Computed values

With r2SCAN meta-GGA, we obtain for Cu2Pt3Sm in P6/mmm, hexagonal a compression modulus of 176 GPa.